DFT results

a learned potential, harmonic, on a structure that the potential relaxed and DFT didn't gives Ag (space group P2/m) a minimum optical mode frequency at Γ from a machine-learning force field (MLFF, imaginary modes negative) of -9 1/cm, an ω_max(Γ) (MLIP, no LO-TO splitting) of 190 1/cm, a lowest phonon frequency at cell-doubling wavevectors from a machine-learning potential (negative if imaginary) of -9 1/cm, an imaginary soft-mode frequency from an ML potential (most negative value, 0 if none) of -9 1/cm and a maximum phonon frequency (machine-learning potential) of 197 1/cm. DFT (r2SCAN) gives ZnV4S8 (space group F-43m) a V/N of 17.9 A^3/atom. r2SCAN, contact part predicts that the rubidium iron chromium oxide Rb4FeCrO8 (space group Cm, No. 8) has a Fermi contact field at the iron nucleus of 7.0 T. DFT (r2SCAN) gives a (21-1)-oriented ScTi(BO3)2 surface (space group P21/c, No. 14) an ionization potential of 4.07 eV. r2SCAN+U+rVV10 predicts that delafossite copper indium oxide has a magnetic moment of 0.00 μB/atom. r2SCAN, from the Fermi surface gives the titanium cadmium nitride Ti3CdN (space group Pm-3m, No. 221) a ⟨ħω_p⟩ of 2.58 eV. In the lab, Ca2Si5N8 (Cc) shows an optical gap of 4.44 eV (monoclinic). hybrid DFT (HSE06) predicts that Ca2Si5N8 (space group Cc, No. 9) has a computed bandgap energy of 4.67 eV. AMSET without the carriers' screening of phonons (r2SCAN's bands fitted to HSE06's, with spin-orbit coupling) gives ordered ZnSb0.5As0.5 (space group P212121, No. 19) (temperature: 600, bands: hse06, carriers: electrons, doping: 19) a μe (AMSET, 600 K) of 187 cm²/(V s), a second-best-axis μn at 600 K computed with AMSET of 202 cm²/(V s), a fraction of electron scattering due to polar phonons in the pure crystal at 600 K of 89 %, a polar optical phonon scattering rate of electrons in the pure crystal at 600 K of 31.0 per ps, an electron mobility at n = 10¹⁹ cm⁻³ and 600 K (AMSET) of 154 cm²/(V s) and an electrical conductivity σ calculated with AMSET for 10¹⁹ cm⁻³ electron doping at 600 K of 247 S/cm. HSE06 with spin-orbit coupling gives Bi2PTe3Br3 (space group P31m, No. 157) a coefficient of the k-linear term in the conduction-band-edge spin splitting calculated with HSE06 of 1.90 eV Å, an overall weight of one spin axis in the CB-edge spin texture with the HSE06 hybrid functional of 50 %, a difference between the minimum direct gap and the fundamental gap (HSE06+SOC) of 0.01 eV, an overall single-axis fraction of the VBM spin texture (HSE06) of 50 %, a valley splitting at the valence band maximum (HSE06) of 0.000 meV and a Rashba contribution to the spin texture at the conduction band edge (HSE06) of 100 %. DFT (r2SCAN) gives BaTeF6 (space group Cm, No. 8) a ρ of 5.03 g/cc, a signed distance to the hull of all other phases (positive above) of 37 meV per atom and an energy of cohesion of 4.18 eV atom⁻¹. DFT (r2SCAN) gives Ti3Be7Si2 (space group R3m) an E_form of -0.34 eV atom⁻¹. DFT (r2SCAN) predicts that the platinum gold oxide Pt3AuO6 (space group Cmmm, No. 65) has a V/N of 11.8 A^3/atom. DFT (r2SCAN) gives the rhodium tin germanide Rh3SnGe2 (space group P-62m, No. 189) a ρ of 9.21 g/cc, a signed distance to the hull of all other phases (positive above) of 76 meV per atom, an energy of cohesion of 5.04 eV atom⁻¹ and a N(EF) of 0.32 per eV per atom. In experiments on Cu3Au (fcc, Fm-3m), the Young's modulus is 114.74 GPa (polycrystal). DFT (r2SCAN) gives Cu3Au intermetallic (space group I4/mmm, No. 139) a shear elastic modulus of 45 GPa and a Young's modulus E of 123 GPa. DFT (r2SCAN) predicts that the (101) surface of Ag2Ga2TeS3 (space group C2) has a surface energy per unit area of 0.41 J/m2. DFT (r2SCAN) predicts that Li6BeO4 (space group P63mc) has a V/N of 7.6 A^3/atom. r2SCANh gives the cesium manganese gallium fluoride CsMnGaF7 (space group C2, No. 5) a V/N of 14.8 A^3/atom. Meep, on r2SCAN with the gap of HSE06 predicts that Sr3Mg2CdZn3Sb6 (space group Pnma, No. 62) has a polarization extinction ratio (PER) of the wire grid at 365 nm of 42.8 dB and a TM transmittance of the wire-grid polarizer at 365 nm of 62 %. DFT (r2SCAN) gives the indium sulfide In3S4 (space group P-43m, No. 215) an E_form of -0.61 eV atom⁻¹. DFT (r2SCAN) predicts that the lithium aluminum niobium nitride LiAl2NbN4 (space group P21, No. 4) has a ρ of 3.84 g/cc, a signed distance to the hull of all other phases (positive above) of 54 meV per atom and an energy of cohesion of 5.63 eV atom⁻¹. hybrid DFT (HSE06) predicts that the tin germanide Sn17Ge2 (space group P1, No. 1) has a computed bandgap energy of 0.00 eV. Boltzmann equation in r2SCAN+U gives the copper titanium tantalum oxide Cu2TiTa3O11 (space group Cc, No. 9) (temperature: 300) a mean relative phonon linewidth at room temperature (r2SCAN+U) of 3.0 % and a relative contribution of phonon coherences to the lattice thermal conductivity at room temperature (BTE, r2SCAN+U) of 33.15 %. When Mg2GeO4 (Fd-3m) is measured, the density is 4.389 g/cm³ (spinel, single crystal, 298 K). DFT (r2SCAN) predicts that Mg2GeO4 (magnesium orthogermanate) (space group Fd-3m, No. 227) has a ρ of 4.39 g/cc, a signed distance to the hull of all other phases (positive above) of -18 meV per atom and an energy of cohesion of 5.23 eV atom⁻¹. Meep, on r2SCAN with the gap of HSE06 predicts that the mercury zinc telluride Hg2ZnTe3 (space group I-4m2, No. 119) (gap: HSE06, wavelength: 193, period: 100, width: 30, height: 150) has a polarization extinction ratio (PER) of the wire grid at 193 nm of 24.2 dB and a TM transmittance of the wire-grid polarizer at 193 nm of 29 %.